{"compound": "amorphous InGaZnO4 (cooled at 270 K/ps)", "system": "O atom (bonded to 2 In and 1 Ga; 2.64 Å from the defect) at an O vacancy (charge 0; the missing O was bonded to 2 In, 1 Ga and 1 Zn; nearest metals Ga at 1.6 Å, In at 1.9 Å, Zn at 2.0 Å, In at 2.3 Å and In at 3.6 Å)", "method": "DFT (r2SCAN)", "remark": "not checked against measurements; a learned potential made the glass; with the core hole its sign may differ", "initial-state contribution to the O 1s binding energy shift from the average over O atoms in the defect-free film [eV]": 0.22, "defect-induced initial-state shift in the O 1s binding energy of the same atom [eV]": 0.18}
{"compound": "amorphous In-Ga-Zn-O (In:Ga:Zn = 1:2:1)", "system": "O atom (bonded to 2 In and 1 Zn; 2.61 Å from the defect) at interstitial H (charge +1; as a hydroxyl; nearest metals Zn at 2.5 Å, Zn at 2.5 Å, Zn at 2.5 Å, Ga at 3.2 Å and Ga at 3.2 Å)", "method": "DFT (r2SCAN)", "remark": "not checked against measurements; a learned potential made the glass; without the cell's charged background, about 0.2 eV higher per unit of positive charge; with the core hole its sign may differ", "initial-state contribution to the O 1s binding energy shift from the average over O atoms in the defect-free film [eV]": 0.01, "defect-induced initial-state shift in the O 1s binding energy of the same atom [eV]": 0.06}
{"compound": "amorphous In-Ga-Zn oxide (In:Ga:Zn = 3:1:1)", "system": "O atom (bonded to 4 In; 3.59 Å from the defect) at an O vacancy (charge +2; the missing O was bonded to 3 In; nearest metals In at 2.6 Å, In at 2.6 Å, In at 2.7 Å, In at 3.1 Å and In at 3.5 Å)", "method": "DFT (r2SCAN)", "remark": "not checked against measurements; a learned potential made the glass; without the cell's charged background, about 0.2 eV higher per unit of positive charge; with the core hole its sign may differ", "initial-state contribution to the O 1s binding energy shift from the average over O atoms in the defect-free film [eV]": 0.66, "defect-induced initial-state shift in the O 1s binding energy of the same atom [eV]": 0.13}
{"compound": "amorphous Ga-Zn oxide (Ga:Zn = 2:1)", "system": "O atom (bonded to 1 Ga and 3 Zn; 3.64 Å from the defect) at an O vacancy (charge +2; the missing O was bonded to 2 Ga and 2 Zn; nearest metals Ga at 1.8 Å, Zn at 2.3 Å, Zn at 2.6 Å, Ga at 2.6 Å and Zn at 3.0 Å)", "method": "DFT (r2SCAN)", "remark": "not checked against measurements; a learned potential made the glass; includes a lasting rearrangement of the glass; without the cell's charged background, about 0.2 eV higher per unit of positive charge; with the core hole its sign may differ", "initial-state contribution to the O 1s binding energy shift from the average over O atoms in the defect-free film [eV]": 0.15, "defect-induced initial-state shift in the O 1s binding energy of the same atom [eV]": 0.43}
{"compound": "a-In-Ga-O (cation ratio In:Ga = 1:5)", "system": "O atom (bonded to 2 In and 1 Ga; 1.67 Å from the defect) at an O vacancy holding two H (charge +2; as one H on metal and a hydroxyl; the missing O was bonded to 1 In and 3 Ga; nearest metals Ga at 1.9 Å, Ga at 2.2 Å, Ga at 2.3 Å, In at 2.5 Å and Ga at 3.6 Å)", "method": "DFT (r2SCAN)", "remark": "not checked against measurements; a learned potential made the glass; without the cell's charged background, about 0.2 eV higher per unit of positive charge; with the core hole its sign may differ", "initial-state contribution to the O 1s binding energy shift from the average over O atoms in the defect-free film [eV]": 0.37, "defect-induced initial-state shift in the O 1s binding energy of the same atom [eV]": 0.70}
{"compound": "Ga2O3 (amorphous)", "system": "O atom (bonded to 4 Ga; 3.18 Å from the defect) at interstitial H (charge -1; as H on metal; nearest metals Ga at 1.6 Å, Ga at 2.8 Å, Ga at 2.9 Å, Ga at 3.0 Å and Ga at 3.2 Å)", "method": "DFT (r2SCAN)", "remark": "not checked against measurements; a learned potential made the glass; usually not the lowest form at this charge; without the cell's charged background, about 0.2 eV higher per unit of positive charge; with the core hole its sign may differ", "initial-state contribution to the O 1s binding energy shift from the average over O atoms in the defect-free film [eV]": 0.23, "defect-induced initial-state shift in the O 1s binding energy of the same atom [eV]": -0.30}
{"compound": "In2O3 (amorphous)", "system": "O atom (neighbours In at 2.08 Å (which has 5 O), In at 2.18 Å (6 O), In at 2.20 Å (5 O)), melt-quench model no. 1, without defects", "method": "DFT (r2SCAN)", "remark": "not checked against measurements; a learned potential made the glass", "initial-state contribution to the O 1s binding energy shift from the average over O atoms in the defect-free film [eV]": 0.02}
{"compound": "a-In-Zn-O (cation ratio In:Zn = 1:3)", "system": "O atom (bonded to 1 In and 3 Zn; 2.22 Å from the defect) at interstitial H (charge +1; as a hydroxyl; nearest metals Zn at 2.3 Å, Zn at 2.4 Å, Zn at 2.5 Å, Zn at 2.6 Å and Zn at 2.7 Å)", "method": "DFT (r2SCAN)", "remark": "not checked against measurements; a learned potential made the glass; without the cell's charged background, about 0.2 eV higher per unit of positive charge; with the core hole its sign may differ", "initial-state contribution to the O 1s binding energy shift from the average over O atoms in the defect-free film [eV]": -0.35, "defect-induced initial-state shift in the O 1s binding energy of the same atom [eV]": 0.05}
{"compound": "amorphous In-Ga-Zn-O (In:Ga:Zn = 2:1:2)", "system": "O atom (bonded to 2 In and 1 Ga; 2.06 Å from the defect) at an O vacancy (charge +2; the missing O was bonded to 1 Ga and 3 Zn; nearest metals Ga at 1.8 Å, Zn at 2.0 Å, Zn at 2.2 Å, Zn at 2.7 Å and In at 3.6 Å)", "method": "DFT (r2SCAN)", "remark": "not checked against measurements; a learned potential made the glass; without the cell's charged background, about 0.2 eV higher per unit of positive charge; with the core hole its sign may differ", "initial-state contribution to the O 1s binding energy shift from the average over O atoms in the defect-free film [eV]": 0.63, "defect-induced initial-state shift in the O 1s binding energy of the same atom [eV]": 0.69}
{"compound": "TiN(001)/m-ZrO2(010)/TiN(001) stack with 5.5 extra O atoms per nm²", "system": "model's only O atom bonded to three Zr and one Ti in the monoclinic ZrO2(010) in a stack", "method": "PBEsol on r2SCAN geometries", "remark": "atoms' shifts narrowly missed their lab check; one small model of the interface; the shift's zero is unsure by a few tenths of an eV", "initial-state O 1s binding-energy shift (relative to the mean line 3 to 5.5 Å from the metal in the monoclinic ZrO2(010)) [eV]": 0.10}
{"compound": "amorphous In-Ga-Zn-O (In:Ga:Zn = 3:1:2)", "system": "O atom (bonded to 1 Ga and 3 Zn; 3.36 Å from the defect) at an O vacancy holding one H (charge +1; as H on metal; the missing O was bonded to 3 In; nearest metals In at 2.1 Å, In at 2.2 Å, In at 2.6 Å, Zn at 3.3 Å and Zn at 3.5 Å)", "method": "DFT (r2SCAN)", "remark": "not checked against measurements; a learned potential made the glass; without the cell's charged background, about 0.2 eV higher per unit of positive charge; with the core hole its sign may differ", "initial-state contribution to the O 1s binding energy shift from the average over O atoms in the defect-free film [eV]": -0.36, "defect-induced initial-state shift in the O 1s binding energy of the same atom [eV]": -0.09}
{"compound": "amorphous In-Ga-Zn-O (In:Ga:Zn = 2:2:1)", "system": "O atom (bonded to 2 Ga and 1 Zn; 3.33 Å from the defect) at interstitial H (charge +1; as a hydroxyl; nearest metals Ga at 2.3 Å, Zn at 2.5 Å, Zn at 2.9 Å, In at 3.0 Å and In at 3.1 Å)", "method": "DFT (r2SCAN)", "remark": "not checked against measurements; a learned potential made the glass; without the cell's charged background, about 0.2 eV higher per unit of positive charge; with the core hole its sign may differ", "initial-state contribution to the O 1s binding energy shift from the average over O atoms in the defect-free film [eV]": -0.48, "defect-induced initial-state shift in the O 1s binding energy of the same atom [eV]": 0.26}
{"compound": "amorphous In-Ga-Zn-O (In:Ga:Zn = 2:1:1)", "system": "O atom (bonded to 3 In; 3.14 Å from the defect) at an O vacancy holding one H (charge -1; as H on metal; the missing O was bonded to 3 In and 1 Zn; nearest metals Ga at 1.6 Å, In at 1.7 Å, In at 2.4 Å, Zn at 3.0 Å and In at 3.6 Å)", "method": "DFT (r2SCAN)", "remark": "not checked against measurements; a learned potential made the glass; metals trap two of the electrons, and in HSE06 such forms are almost never as stable as charge +1; without the cell's charged background, about 0.2 eV higher per unit of positive charge; with the core hole its sign may differ", "initial-state contribution to the O 1s binding energy shift from the average over O atoms in the defect-free film [eV]": -0.41, "defect-induced initial-state shift in the O 1s binding energy of the same atom [eV]": -0.08}
{"compound": "amorphous In-Ga-Zn-O (In:Ga:Zn = 5:1:3)", "system": "O atom (bonded to 4 In; 2.87 Å from the defect) at an O vacancy holding two H (charge +2; as one H on metal and a hydroxyl; the missing O was bonded to 3 In and 1 Ga; nearest metals Ga at 1.8 Å, In at 2.3 Å, In at 2.3 Å, In at 2.3 Å and In at 3.5 Å)", "method": "DFT (r2SCAN)", "remark": "not checked against measurements; a learned potential made the glass; without the cell's charged background, about 0.2 eV higher per unit of positive charge; with the core hole its sign may differ", "initial-state contribution to the O 1s binding energy shift from the average over O atoms in the defect-free film [eV]": 0.38, "defect-induced initial-state shift in the O 1s binding energy of the same atom [eV]": 0.14}
{"compound": "amorphous In-Ga-Zn-O (In:Ga:Zn = 4:1:1)", "system": "O atom (bonded to 2 In and 2 Zn; 3.56 Å from the defect) at interstitial H (charge +1; as a hydroxyl; nearest metals In at 2.6 Å, In at 2.6 Å, In at 2.7 Å, In at 3.2 Å and In at 3.5 Å)", "method": "DFT (r2SCAN)", "remark": "not checked against measurements; a learned potential made the glass; the structure isn't a minimum in HSE06; without the cell's charged background, about 0.2 eV higher per unit of positive charge; with the core hole its sign may differ", "initial-state contribution to the O 1s binding energy shift from the average over O atoms in the defect-free film [eV]": 0.10, "defect-induced initial-state shift in the O 1s binding energy of the same atom [eV]": -0.06}
{"compound": "amorphous In-Ga-Zn-O (In:Ga:Zn = 1:4:1)", "system": "O atom (bonded to 1 In and 2 Ga; 3.71 Å from the defect) at interstitial H (charge -1; as H on metal; nearest metals Ga at 1.6 Å, Zn at 2.5 Å, Ga at 2.7 Å, In at 2.9 Å and In at 3.3 Å)", "method": "DFT (r2SCAN)", "remark": "not checked against measurements; a learned potential made the glass; usually not the lowest form at this charge; without the cell's charged background, about 0.2 eV higher per unit of positive charge; with the core hole its sign may differ", "initial-state contribution to the O 1s binding energy shift from the average over O atoms in the defect-free film [eV]": 0.32, "defect-induced initial-state shift in the O 1s binding energy of the same atom [eV]": 0.07}
{"compound": "amorphous In-Ga-Zn oxide (In:Ga:Zn = 1:1:2)", "system": "O atom (bonded to 2 In and 1 Zn; 3.69 Å from the defect) at an O vacancy holding one H (charge -1; as H on metal; the missing O was bonded to 2 In and 2 Zn; nearest metals In at 1.7 Å, Zn at 1.9 Å, Zn at 2.0 Å, Zn at 2.6 Å and Zn at 3.3 Å)", "method": "DFT (r2SCAN)", "remark": "not checked against measurements; a learned potential made the glass; it may ionize in a larger cell; metals trap two of the electrons, and in HSE06 such forms are almost never as stable as charge +1; includes a lasting rearrangement of the glass; without the cell's charged background, about 0.2 eV higher per unit of positive charge; with the core hole its sign may differ", "initial-state contribution to the O 1s binding energy shift from the average over O atoms in the defect-free film [eV]": -0.20, "defect-induced initial-state shift in the O 1s binding energy of the same atom [eV]": -0.19}
{"compound": "a-Ga-Zn-O (cation ratio Ga:Zn = 5:1)", "system": "O atom (bonded to 2 Ga and 1 Zn; 3.73 Å from the defect) at an O vacancy holding one H (charge +1; as H on metal; the missing O was bonded to 2 Ga and 2 Zn; nearest metals Ga at 1.9 Å, Zn at 2.0 Å, Zn at 2.3 Å, Ga at 2.4 Å and Ga at 3.2 Å)", "method": "DFT (r2SCAN)", "remark": "not checked against measurements; a learned potential made the glass; without the cell's charged background, about 0.2 eV higher per unit of positive charge; with the core hole its sign may differ", "initial-state contribution to the O 1s binding energy shift from the average over O atoms in the defect-free film [eV]": -0.22, "defect-induced initial-state shift in the O 1s binding energy of the same atom [eV]": 0.24}
{"compound": "a-In-Ga-O (cation ratio In:Ga = 3:1)", "system": "O atom (bonded to 2 In and 1 Ga; 3.25 Å from the defect) at an O vacancy (charge 0; the missing O was bonded to 3 In; nearest metals In at 1.8 Å, In at 2.2 Å, In at 2.3 Å, In at 2.8 Å and Ga at 3.8 Å)", "method": "DFT (r2SCAN)", "remark": "not checked against measurements; a learned potential made the glass; with the core hole its sign may differ", "initial-state contribution to the O 1s binding energy shift from the average over O atoms in the defect-free film [eV]": -0.15, "defect-induced initial-state shift in the O 1s binding energy of the same atom [eV]": 0.20}
{"compound": "amorphous In-Zn oxide (In:Zn = 5:1)", "system": "O atom (bonded to 3 In; 3.70 Å from the defect) at an O vacancy (charge 0; the missing O was bonded to 3 In and 1 Zn; nearest metals In at 1.8 Å, Zn at 2.4 Å, In at 2.6 Å, In at 2.7 Å and In at 3.0 Å)", "method": "DFT (r2SCAN)", "remark": "not checked against measurements; a learned potential made the glass; it may ionize in a larger cell; with the core hole its sign may differ", "initial-state contribution to the O 1s binding energy shift from the average over O atoms in the defect-free film [eV]": -0.01, "defect-induced initial-state shift in the O 1s binding energy of the same atom [eV]": -0.17}
{"compound": "amorphous In-Ga-Zn-O (In:Ga:Zn = 1:1:4)", "system": "O atom (bonded to 1 In, 1 Ga and 2 Zn; to 1 In, 1 Ga and 1 Zn without the defect; 2.76 Å from the defect) at interstitial H (charge -1; as H on metal; nearest metals Zn at 1.7 Å, In at 2.0 Å, Zn at 2.4 Å, Zn at 3.1 Å and Ga at 3.3 Å)", "method": "DFT (r2SCAN)", "remark": "not checked against measurements; a learned potential made the glass; usually not the lowest form at this charge; without the cell's charged background, about 0.2 eV higher per unit of positive charge; with the core hole its sign may differ", "initial-state contribution to the O 1s binding energy shift from the average over O atoms in the defect-free film [eV]": 0.09, "defect-induced initial-state shift in the O 1s binding energy of the same atom [eV]": -0.02}
{"compound": "amorphous In-Ga-Zn oxide (In:Ga:Zn = 10:1:1)", "system": "O atom (bonded to 4 In; 3.57 Å from the defect) at an O vacancy (charge +2; the missing O was bonded to 4 In; nearest metals In at 2.3 Å, In at 2.4 Å, In at 2.4 Å, In at 2.8 Å and In at 3.4 Å)", "method": "DFT (r2SCAN)", "remark": "not checked against measurements; a learned potential made the glass; without the cell's charged background, about 0.2 eV higher per unit of positive charge; with the core hole its sign may differ", "initial-state contribution to the O 1s binding energy shift from the average over O atoms in the defect-free film [eV]": 0.20, "defect-induced initial-state shift in the O 1s binding energy of the same atom [eV]": 0.16}
{"compound": "a-In-Ga-O (cation ratio In:Ga = 1:1)", "system": "O atom (bonded to 3 In; 3.11 Å from the defect) at an O vacancy holding one H (charge -1; as H on metal; the missing O was bonded to 2 In and 1 Ga; nearest metals In at 1.8 Å, In at 2.1 Å, Ga at 2.1 Å, In at 3.7 Å and Ga at 3.7 Å)", "method": "DFT (r2SCAN)", "remark": "not checked against measurements; a learned potential made the glass; metals trap two of the electrons, and in HSE06 such forms are almost never as stable as charge +1; without the cell's charged background, about 0.2 eV higher per unit of positive charge; with the core hole its sign may differ", "initial-state contribution to the O 1s binding energy shift from the average over O atoms in the defect-free film [eV]": -0.01, "defect-induced initial-state shift in the O 1s binding energy of the same atom [eV]": -0.04}
{"compound": "a-In-Zn-O (cation ratio In:Zn = 1:1)", "system": "O atom (bonded to 3 In and 1 Zn; 3.65 Å from the defect) at interstitial H (charge -1; as a hydroxyl; nearest metals Zn at 2.3 Å, In at 2.5 Å, In at 2.6 Å, In at 2.8 Å and In at 2.8 Å)", "method": "DFT (r2SCAN)", "remark": "not checked against measurements; a learned potential made the glass; metals trap two of the electrons, and in HSE06 such forms are almost never as stable as charge +1; includes a lasting rearrangement of the glass; without the cell's charged background, about 0.2 eV higher per unit of positive charge; with the core hole its sign may differ", "initial-state contribution to the O 1s binding energy shift from the average over O atoms in the defect-free film [eV]": -0.01, "defect-induced initial-state shift in the O 1s binding energy of the same atom [eV]": -0.16}